Calculations on a Cl atom (in Cl3GaHHfO2; bonded to Hf; one of 3 alike) of the adsorbed product of the step Ga-O-H* + HfCl4 → Ga-O-HfCl3* + HCl (earlier: GaMe3 binds at O-H and loses Me as CH4, then H2O replaces the grafted group's Me with OH, releasing CH4 (twice)) on SiO2(101) (α-cristobalite, single SiOH: 4.9 nm⁻²) (adsorbate coverage of 0.61 per nm²) with r²SCAN ΔSCF on r²SCAN+rVV10 geometries (remark: its lab check passed, but had no case like this; the product may have lower forms) yield an E_B(Cl 2p3/2) (adsorbate-free surface E_vac = 0, calibrated to one experimental line) of 204.34 eV.
With RPBE ΔSCF on r²SCAN+rVV10 geometries, we obtain for a Cl atom (bonded to Mo, and to Ni of the surface) of intact adsorbed MoO2Cl2 on bare NiSi(010), in the setting Pnma, whose b is the shortest axis (coverage 0.89 per nm²) (remark: its lab check passed, but had no case like this; the thin slab distorts; the surface is metastable, as it has a lower form) a binding energy of the Cl 2p3/2 photoemission line (zero at the Fermi level, calibrated using one measured line) of 198.66 eV.
Calculations on a Cl atom (in ClHHfO; bonded to Hf) of the adsorbed product of the step (O)2HfCl2* + H2O → (O)2HfCl(OH)* + HCl (earlier: HfCl4 binds at O-H and loses Cl as HCl, then the grafted group loses Cl as HCl to another O-H) on HfO2(-111) (monoclinic, hydroxylated, 2.3 terminal OH nm⁻² + 2.3 bridging OH nm⁻²) (adsorbate coverage of 0.76 per nm²) with HSE06 ΔSCF on r²SCAN+rVV10 geometries (remark: its lab check passed, but had no case like this; the product may have lower forms) yield an E_B(Cl 2p3/2) (adsorbate-free surface E_vac = 0, calibrated to one experimental line) of 204.38 eV.
With r²SCAN ΔSCF on r²SCAN+rVV10 geometries, we obtain for a Cl atom (bonded to Al; accepting 2 H bonds from N) of intact adsorbed AlMe2Cl on (0001)-oriented β-Si3N4 with surface concentrations of 6.0 × 10¹⁴ NH2/cm² and 6.0 × 10¹⁴ NH/cm² (adsorbate coverage of 0.67 per nm²) (remark: its lab check passed, but had no case like this) an E_B(Cl 2p3/2) (adsorbate-free surface E_vac = 0, calibrated to one experimental line) of 202.60 eV.
Calculations on a Cl atom (bonded to Zr, and to Ru of the surface; one of 2 alike) of intact adsorbed ZrCl4 on O-precovered Ru(0001) (0.25 ML, hcp sites, 2×2) (adsorbate coverage of 0.99 per nm²) with RPBE ΔSCF on r²SCAN+rVV10 geometries (remark: its lab check passed, but had no case like this) yield a binding energy of the Cl 2p3/2 photoemission line (zero at the Fermi level, calibrated using one measured line) of 198.51 eV.
Calculations on a Cl atom (bonded to Si; one of 2 alike) of intact adsorbed SiCl4 on pristine RuAl(110) (adsorbate coverage of 1.00 per nm²) with PBEsol ΔSCF on r²SCAN+rVV10 geometries (remark: its lab check passed, but had no case like this; at best metastable, as a reacted form is lower; a charge-transfer final state, so the main line may lie higher) yield a binding energy of the Cl 2p3/2 photoemission line (zero at the Fermi level, calibrated using one measured line) of 200.64 eV.
With PBEsol ΔSCF on r²SCAN+rVV10 geometries, we obtain for a Cl atom (in Cl2HOZr; bonded to Zr; accepting an H bond from O; one of 2 alike) of the adsorbed product of the step O-ZrCl3* + H2O → O-ZrCl2(OH)* + HCl (earlier: ZrCl4 binds at O-H and loses Cl as HCl) on amorphous InGaZnO4 with 6.9 OH per nm² (coverage 0.86 per nm²) (remark: its lab check passed, but had no case like this; one small patch, and a learned potential made the glass; the surface is metastable, as it has a lower form; the product may have lower forms) an E_B(Cl 2p3/2) (adsorbate-free surface E_vac = 0, calibrated to one experimental line) of 202.92 eV.
With RPBE ΔSCF on r²SCAN+rVV10 geometries, we obtain for a Cl atom (bonded to Mo, and to Ti of the surface; one of 2 alike) of intact adsorbed MoO2Cl2 on bare C54-TiSi2(001) (coverage 0.64 per nm²) (remark: its lab check passed, but had no case like this; the thin slab distorts; the surface is metastable, as it has a lower form; partly dissociated, with a bond stretched by over 18%; at best metastable, as a reacted form is lower) a binding energy of the Cl 2p3/2 photoemission line (zero at the Fermi level, calibrated using one measured line) of 198.62 eV.
Calculations on a Cl atom (bonded to In; Cl-In 2.45 Å) of intact adsorbed InCl3 on amorphous Al2O3 with 7.2 OH per nm² (coverage 0.90 per nm²) with r²SCAN ΔSCF on r²SCAN+rVV10 geometries (remark: its lab check passed, but had no case like this; one small patch, and a learned potential made the glass; the surface is metastable, as it has a lower form; a bond of the surface opens) yield an E_B(Cl 2p3/2) (adsorbate-free surface E_vac = 0, calibrated to one experimental line) of 203.30 eV.
With RPBE ΔSCF on r²SCAN+rVV10 geometries, we obtain for a Cl atom (bonded to Al, and to Ir of the surface) of intact adsorbed AlCl3 on Ir(111), with a quarter layer of O in fcc hollows (2×2) (coverage 0.98 per nm²) (remark: its lab check passed, but had no case like this) a binding energy of the Cl 2p3/2 photoemission line (zero at the Fermi level, calibrated using one measured line) of 198.57 eV.
With RPBE ΔSCF on r²SCAN+rVV10 geometries, we obtain for a Cl atom (bonded to 3 Cu of the surface) of reacted ZnCl2 (split into ClZn (on Cu) and Cl (on Cu)) on bare Cu(111) slab (adsorbate coverage of 1.14 per nm²) (remark: its lab check passed, but had no case like this; other products may be lower) a binding energy of the Cl 2p3/2 photoemission line (zero at the Fermi level, calibrated using one measured line) of 198.36 eV.
With r²SCAN ΔSCF on r²SCAN+rVV10 geometries, we obtain for a Cl atom (bonded to Ta; Cl-Ta 2.25 Å) of intact adsorbed TaCl5 on 2×1-reconstructed Si(100) slab with both atoms of every dimer singly H-terminated (adsorbate coverage of 0.85 per nm²) (remark: its lab check passed, but had no case like this) an E_B(Cl 2p3/2) (adsorbate-free surface E_vac = 0, calibrated to one experimental line) of 204.57 eV.
Calculations on a Cl atom (in Cl2HOTi; bonded to Ti; one of 2 alike) of the adsorbed product of the step O-TiCl3* + H2O → O-TiCl2(OH)* + HCl (earlier: TiCl4 binds at O-H and loses Cl as HCl) on hydroxylated anatase TiO2(001), with 4.7 terminal OH per nm² (coverage 0.78 per nm²) with PBEsol ΔSCF on r²SCAN+rVV10 geometries (remark: its lab check passed, but had no case like this; the real surface's full reconstruction is left out; the product may have lower forms) yield an E_B(Cl 2p3/2) (adsorbate-free surface E_vac = 0, calibrated to one experimental line) of 204.10 eV.
With PBEsol ΔSCF on r²SCAN+rVV10 geometries, we obtain for a Cl atom (in Cl5W; bonded to W, and to 2 Rh of the surface) of reacted WCl6 (split into Cl5W (on Rh) and Cl (on Rh)) on bare Rh(111) (coverage 1.01 per nm²) (remark: its lab check passed, but had no case like this; other products may be lower) a binding energy of the Cl 2p3/2 photoemission line (zero at the Fermi level, calibrated using one measured line) of 198.68 eV.
With PBEsol ΔSCF on r²SCAN+rVV10 geometries, we obtain for a Cl atom (bonded to Al, and to Mo of the surface) of intact adsorbed AlMe2Cl on bare Mo(110) (coverage 0.89 per nm²) (remark: its lab check passed, but had no case like this; at best metastable, as a reacted form is lower) a binding energy of the Cl 2p3/2 photoemission line (zero at the Fermi level, calibrated using one measured line) of 199.02 eV.
With r²SCAN ΔSCF on r²SCAN+rVV10 geometries, we obtain for a Cl atom (in Cl2W; bonded to W) of reacted WCl5 (split into Cl2W (on Co and Si), 2 × Cl (on Si) and Cl (on Co and Si)) on CoSi2(111) without adsorbates, its outer trilayer consisting of one Co plane between two Si planes (adsorbate coverage of 0.91 per nm²) (remark: its lab check passed, but had no case like this; other products may be lower) a binding energy of the Cl 2p3/2 photoemission line (zero at the Fermi level, calibrated using one measured line) of 197.95 eV.
With r²SCAN ΔSCF on r²SCAN+rVV10 geometries, we obtain for a Cl atom (bonded to Ga) of intact adsorbed GaCl3 on pristine NiAl(110) (adsorbate coverage of 1.08 per nm²) (remark: its lab check passed, but had no case like this; at best metastable, as a reacted form is lower) a binding energy of the Cl 2p3/2 photoemission line (zero at the Fermi level, calibrated using one measured line) of 198.26 eV.
With r²SCAN ΔSCF on r²SCAN+rVV10 geometries, we obtain for a Cl atom (bonded to Al of the surface) of reacted SiH2Cl2 (split into ClH2Si (on Al and N) and Cl (on Al)) on pristine AlN(10-10) (adsorbate coverage of 1.08 per nm²) (remark: its lab check passed, but had no case like this; other products may be lower) an E_B(Cl 2p3/2) (adsorbate-free surface E_vac = 0, calibrated to one experimental line) of 204.19 eV.